DFT results

compound; symmetry; system; functional; remark; result
Co; No. 194; cleavage along a (0001) plane doped with Be at Co sites, 4.78 Be per nm² or 1 per 4 primitive cells of the plane, neutral cell, cut between atomic planes 1.98 Å apart, with Be on the relaxed surface after cleaving; PBEsol; -; "QTAIM atomic charge q(Be) 1.16 e; shortest Be-Co interatomic distance 2.345 Å; signed perpendicular distance Δz of Be above the outermost atom of the host -0.03 Å; atomic magnetic moment of beryllium 0.13 μB"
wurtzite BeO; -; nearest-neighbor V_O–F_O pair, charge +1, atom: Be with 2 O at 1.60 Å and 1 F at 2.09 Å, 1.4 Å from the defect; r²SCAN; -; "Be Bader charge q (ground state) 0.37 e; shift in the QTAIM atomic charge of Be from its value in the defect-free crystal -1.35 e"
Al; No. 225; cleavage along a (111) plane doped with Be at Al sites, 3.63 Be per nm² or 1 per 4 primitive cells of the plane, neutral cell, cut between atomic planes 2.30 Å apart, with Be in the crystal before cleaving; r²SCAN; -; "QTAIM atomic charge q(Be) 0.37 e; shortest Be-Al interatomic distance 2.736 Å; elongation along the sheet normal -0.14 Å"
CdTe; No. 216; Be substituting for Cd at an intrinsic stacking fault (ISF) on (111), charge 0; r²SCAN; -; "QTAIM charge of Be in the site adjacent to the fault plane 1.56 e; d_min(Be–X) at the site nearest the fault plane, X = any neighboring atom 2.522 Å; Q_Bader(Be), far from the fault 1.56 e; shortest bond length of Be in the bulk-like region away from the fault 2.52 Å; relaxation volume far from the fault -30.4 Å³"
InN; No. 186; beryllium on an indium site at an I2-type (0001) stacking fault, charge -1; r²SCAN; -; "QTAIM charge of Be in the site adjacent to the fault plane 1.74 e; d_min(Be–X) at the site nearest the fault plane, X = any neighboring atom 1.869 Å; Q_Bader(Be), far from the fault 1.74 e; shortest bond length of Be in the bulk-like region away from the fault 1.856 Å"
amorphous Al2O3 with one added Be atom; -; charge +2, mean over cells; r²SCAN; a learned potential made the glass; "Bader charge of Be at the start of migration 1.76 e; total magnetic moment in the initial state of migration 0 μB; shortest interatomic distance to Be in the initial state of migration 1.55 Å; distortion energy of the amorphous matrix in the initial state of migration 3.81 eV"
Rh; No. 225; substitutional Be solute on the Rh site at a coherent (111) twin boundary; r²SCAN; -; "QTAIM charge of Be in the site adjacent to the fault plane 1.49 e; d_min(Be–X) at the site nearest the fault plane, X = any neighboring atom 2.649 Å; Q_Bader(Be), far from the fault 1.50 e; shortest bond length of Be in the bulk-like region away from the fault 2.643 Å; relaxation volume far from the fault -3.7 Å³"
Ru; No. 194; cleavage along a (0001) plane doped with Be at Ru sites, 3.95 Be per nm² or 1 per 4 primitive cells of the plane, neutral cell, cut between atomic planes 2.13 Å apart, with Be in the crystal before cleaving; r²SCAN; -; "QTAIM atomic charge q(Be) 1.46 e; shortest Be-Ru interatomic distance 2.608 Å; elongation along the sheet normal -0.11 Å"
BN; No. 216; Be substituting for B at an intrinsic stacking fault (ISF) on (111), charge -1; r²SCAN; -; "QTAIM charge of Be in the site adjacent to the fault plane 1.71 e; d_min(Be–X) at the site nearest the fault plane, X = any neighboring atom 1.657 Å; Q_Bader(Be), far from the fault 1.70 e; shortest bond length of Be in the bulk-like region away from the fault 1.648 Å"
Ir; Fm-3m; Be on Ir's site at the coherent twin boundary on (111); r²SCAN; -; "QTAIM charge of Be in the site adjacent to the fault plane 1.63 e; d_min(Be–X) at the site nearest the fault plane, X = any neighboring atom 2.683 Å; Q_Bader(Be), far from the fault 1.63 e; shortest bond length of Be in the bulk-like region away from the fault 2.679 Å; relaxation volume far from the fault -3.7 Å³"
InP; No. 216; Be substituting for In at the (110) antiphase boundary, after sliding sideways from the ideal structure, charge -1; r²SCAN; -; "QTAIM charge of Be in the site adjacent to the fault plane 1.54 e; d_min(Be–X) at the site nearest the fault plane, X = any neighboring atom 2.208 Å; Q_Bader(Be), far from the fault 1.61 e; shortest bond length of Be in the bulk-like region away from the fault 2.257 Å"
AlN; No. 186; Be substituting for Al at a prismatic stacking fault (PSF) on (11-20), with a shift of 1/2[1-101], charge -1; r²SCAN; -; "QTAIM charge of Be in the site adjacent to the fault plane 1.73 e; d_min(Be–X) at the site nearest the fault plane, X = any neighboring atom 1.788 Å; Q_Bader(Be), far from the fault 1.73 e; shortest bond length of Be in the bulk-like region away from the fault 1.825 Å"